Computed values

DFT-HSE06 gives a pair made of an O monovacancy and S at the O position in ferroelectric orthorhombic hafnia (in the lowest form on its migration path) (remark: a rival form or path lies close; not checked against measurements) a minimum principal component of the elastic dipole tensor, charge state +2, Fermi level at the valence band maximum (positive for expansion) of 10.5 eV, an intermediate principal value of the elastic dipole tensor (positive = expansive) for charge state +2, Fermi level at the VBM of 19.6 eV and a P_1 in the +2 charge state for E_F = E_v (elastic dipole principal values ordered P_1 ≥ P_2 ≥ P_3, positive for dilatation of the crystal) of 24.5 eV.
DD-r²SCAN predicts that a pair made of an interstitial N atom and an interstitial H atom in 4H-silicon carbide (P6₃mc) (in its lowest form at each charge) (remark: not checked against measurements) has a minimum principal component of the elastic dipole tensor, charge state +1, Fermi level at the valence band maximum (positive for expansion) of 7.6 eV, an intermediate principal value of the elastic dipole tensor (positive = expansive) for charge state +1, Fermi level at the VBM of 12.8 eV and a P_1 in the +1 charge state for E_F = E_v (elastic dipole principal values ordered P_1 ≥ P_2 ≥ P_3, positive for dilatation of the crystal) of 32.0 eV.